Relaxed structures from a DFT study of interstitial O in MgZn7Se8 (F-43m)

They can include metastable forms and reference structures, such as a clean host or a free molecule. Learned potentials proposed many of the starting structures, and made any amorphous part.

A periodic cell (Mg4OSe32Zn28), relaxed in DD-RSH-CAM:
65
Lattice="0 11.4043 0 -11.4043 0 0 0 0 11.4043" pbc="T T T"
Zn -0.03 5.719 0.007
Zn -5.677 11.392 0.025
Mg -5.583 5.566 0.171
Se -7.708 4.544 1.166
Se -4.192 1.382 1.408
Se -1.426 4.288 1.438
Se -10.032 7.195 1.419
Se -7.112 9.979 1.438
Se -1.449 9.962 1.449
Se -10.008 1.399 1.475
Se -4.202 7.191 1.486
O -5.994 4.225 1.554
Zn -5.481 2.889 2.844
Zn -8.517 0.019 2.851
Zn -0.017 2.858 2.864
Zn -2.808 5.745 2.888
Zn -5.683 8.564 2.862
Zn 0 8.618 2.872
Zn -2.82 11.387 2.877
Zn -8.722 5.83 2.996
Se -7.11 1.576 4.15
Se -1.407 1.421 4.303
Se -10.009 4.25 4.319
Se -7.103 7.122 4.286
Se -1.407 7.197 4.287
Se -9.928 10.001 4.291
Se -4.251 9.972 4.274
Se -4.181 4.315 4.35
Mg -5.716 0.078 5.648
Zn -11.365 0.008 5.717
Zn -8.517 2.876 5.702
Zn -5.678 5.698 5.731
Zn -8.517 8.564 5.721
Zn -2.84 8.578 5.721
Zn -2.809 2.849 5.75
Mg -11.398 5.746 5.769
Se -9.93 1.439 7.126
Se -4.263 7.152 7.132
Se -7.108 9.99 7.129
Se -1.392 9.994 7.136
Se -4.248 1.452 7.155
Se -7.112 4.289 7.151
Se -1.444 4.278 7.178
Se -9.889 7.163 7.193
Zn -11.398 2.857 8.522
Zn -8.521 11.397 8.549
Zn -2.839 0.006 8.551
Zn -5.682 2.862 8.562
Zn -8.481 5.73 8.63
Zn -2.855 5.726 8.564
Zn -11.37 8.564 8.559
Zn -5.694 8.568 8.562
Se -1.407 1.441 9.934
Se -4.212 4.24 9.946
Se -7.098 1.419 9.991
Se -10.02 4.301 9.952
Se -7.013 7.12 10.014
Se -1.419 7.154 9.971
Se -9.894 9.936 9.959
Se -4.258 9.996 9.975
Zn -8.706 2.699 11.295
Zn -2.81 2.838 11.386
Zn -8.485 8.506 11.397
Zn -2.848 8.568 11.401
Mg -11.399 11.359 11.381

A periodic cell (Mg4OSe32Zn28, charge -1, net moment 1 μB), relaxed in DD-RSH-CAM with forces of up to 0.17 eV/Å left:
65
Lattice="0 11.4043 0 -11.4043 0 0 0 0 11.4043" pbc="T T T"
Zn -8.522 2.886 0.006
Zn -0.01 5.775 0
Zn -8.622 8.629 0.012
Zn -2.769 2.79 0.17
Mg -0.194 0.177 0.272
O -1.378 1.353 1.349
Se -4.436 1.46 1.429
Se -1.453 4.451 1.447
Se -9.955 7.135 1.446
Se -7.142 9.978 1.449
Se -9.788 1.471 1.495
Se -7.162 4.302 1.472
Se -4.327 7.154 1.476
Se -1.455 9.721 1.457
Zn -2.675 0.143 2.593
Zn -0.117 2.774 2.679
Zn -8.51 0 2.919
Zn -5.766 2.878 2.893
Zn -8.578 5.698 2.9
Zn -2.897 5.773 2.901
Zn 0.001 8.477 2.911
Zn -5.692 8.609 2.902
Se -10.019 4.229 4.223
Se -4.188 10.052 4.182
Se -1.427 1.447 4.323
Se -7.16 1.474 4.336
Se -4.307 4.302 4.303
Se -7.148 7.165 4.302
Se -1.478 7.153 4.342
Se -9.997 9.985 4.298
Zn -0.014 0.021 5.728
Zn -8.605 2.897 5.715
Zn -2.872 2.861 5.712
Mg -11.392 5.695 5.728
Zn -5.731 5.736 5.729
Zn -8.578 8.575 5.739
Zn -2.904 8.621 5.695
Mg -5.681 11.381 5.699
Se -4.301 7.167 7.145
Se -1.452 10.006 7.142
Se -9.997 1.45 7.152
Se -4.288 1.473 7.159
Se -7.159 4.313 7.154
Se -1.473 4.266 7.161
Se -9.991 7.196 7.195
Se -7.184 9.992 7.181
Zn -8.627 -0.001 8.609
Zn -2.903 0.009 8.557
Zn -5.702 2.894 8.579
Zn -0.026 2.872 8.57
Zn -8.587 5.735 8.582
Zn -2.897 5.69 8.563
Zn -5.741 8.576 8.575
Zn -0.015 8.638 8.613
Se -1.498 1.466 9.904
Se -1.449 7.135 9.938
Se -7.151 1.45 9.951
Se -4.231 4.233 10.008
Se -10 4.297 10.003
Se -7.199 7.196 9.985
Se -4.306 9.985 10.002
Se -10.076 10.078 10.073
Zn -5.771 0.014 11.401
Mg -5.723 5.709 11.387
Zn -2.903 8.479 11.396

A periodic cell (Mg4OSe32Zn28, charge -2), relaxed in DD-RSH-CAM with forces of up to 0.12 eV/Å left:
65
Lattice="0 11.4043 0 -11.4043 0 0 0 0 11.4043" pbc="T T T"
Zn -5.786 0.004 0.002
Zn -8.505 2.903 0.003
Zn -0.009 5.775 0.007
Zn -2.904 8.499 -0.001
Zn -8.638 8.631 0.003
Mg -0.301 0.298 0.295
Zn -2.577 2.564 0.285
Se -4.488 1.446 1.443
O -1.422 1.408 1.414
Se -1.451 4.479 1.447
Se -9.754 1.463 1.463
Se -7.157 4.337 1.466
Se -9.954 7.139 1.451
Se -4.334 7.159 1.472
Se -1.457 9.746 1.455
Se -7.145 9.954 1.45
Zn -2.573 0.278 2.568
Zn -0.293 2.563 2.569
Zn -8.506 0 2.903
Zn -5.78 2.891 2.886
Zn -8.607 5.678 2.922
Zn -2.893 5.774 2.891
Zn -0.002 8.498 2.901
Zn -5.678 8.615 2.917
Se -10.052 4.185 4.187
Se -4.172 10.066 4.169
Se -7.162 1.474 4.329
Se -4.307 4.306 4.304
Se -7.151 7.161 4.302
Se -1.474 7.159 4.332
Se -9.996 9.995 4.301
Se -1.446 1.446 4.483
Zn -8.611 2.919 5.682
Mg -11.361 5.695 5.686
Zn -5.733 5.734 5.731
Zn -8.573 8.578 5.737
Zn -2.92 8.614 5.675
Mg -5.682 11.373 5.678
Zn -0.005 0.005 5.782
Zn -2.888 2.892 5.776
Se -9.953 1.453 7.142
Se -4.303 7.16 7.149
Se -1.452 9.954 7.141
Se -4.333 1.474 7.158
Se -7.156 4.308 7.154
Se -1.469 4.338 7.154
Se -9.985 7.196 7.193
Se -7.186 9.996 7.185
Zn -2.906 -0.001 8.501
Zn -0.005 2.903 8.5
Zn -5.685 2.917 8.609
Zn -8.578 5.736 8.577
Zn -2.923 5.678 8.606
Zn -5.739 8.578 8.572
Zn -0.005 8.631 8.635
Zn -8.636 11.402 8.633
Se -1.466 1.463 9.748
Se -7.146 1.453 9.952
Se -4.189 4.184 10.05
Se -9.997 4.302 9.994
Se -1.453 7.139 9.951
Se -7.195 7.196 9.984
Se -4.303 9.996 9.993
Se -10.099 10.094 10.096
Mg -5.688 5.694 11.361

A periodic cell (Mg4OSe32Zn28, charge -1, net moment 1 μB), relaxed in DD-RSH-CAM with forces of up to 0.11 eV/Å left:
65
Lattice="0 11.4043 0 -11.4043 0 0 0 0 11.4043" pbc="T T T"
Zn -5.701 0.024 0.023
Zn -8.595 2.875 0.023
Zn -11.396 5.791 0.006
Zn -8.61 8.641 0.003
Zn -2.567 2.727 0.136
Mg -0.322 0.162 0.156
Se -4.26 1.44 1.431
O -1.297 1.397 1.398
Se -9.926 7.14 1.449
Se -7.152 10.023 1.445
Se -9.966 1.464 1.476
Se -7.166 4.249 1.467
Se -1.456 4.489 1.457
Se -4.379 7.161 1.471
Se -1.469 9.726 1.454
Zn -2.541 0.15 2.704
Zn -0.264 2.758 2.752
Zn -8.59 0.016 2.882
Zn -5.69 2.855 2.854
Zn -8.571 5.672 2.9
Zn -2.933 5.792 2.893
Zn -11.392 8.48 2.902
Zn -5.716 8.636 2.906
Se -7.165 1.471 4.249
Se -10.027 4.214 4.214
Se -4.188 10.053 4.186
Se -4.315 4.307 4.305
Se -7.155 7.162 4.297
Se -1.486 7.159 4.317
Se -10.011 9.987 4.306
Se -1.449 1.462 4.487
Zn -8.574 2.898 5.674
Mg -11.391 5.704 5.696
Zn -5.748 5.734 5.736
Zn -8.579 8.569 5.742
Zn -2.919 8.605 5.688
Mg -5.719 11.379 5.658
Zn -11.395 0.004 5.791
Zn -2.931 2.89 5.791
Se -9.929 1.452 7.14
Se -4.309 7.157 7.149
Se -1.46 9.966 7.14
Se -4.379 1.472 7.16
Se -7.16 4.301 7.161
Se -1.482 4.32 7.152
Se -9.998 7.189 7.189
Se -7.19 9.993 7.179
Zn -11.397 2.902 8.481
Zn -2.941 11.402 8.482
Zn -8.605 0.004 8.636
Zn -5.718 2.906 8.635
Zn -8.587 5.735 8.574
Zn -2.915 5.693 8.595
Zn -5.755 8.566 8.566
Zn -0.017 8.622 8.62
Se -1.482 1.465 9.732
Se -7.153 1.448 10.023
Se -4.201 4.205 10.04
Se -10.015 4.302 9.991
Se -1.458 7.141 9.962
Se -7.198 7.185 9.988
Se -4.308 9.986 9.985
Se -10.08 10.075 10.069
Mg -5.729 5.67 11.379
Zn -2.938 8.479 11.401
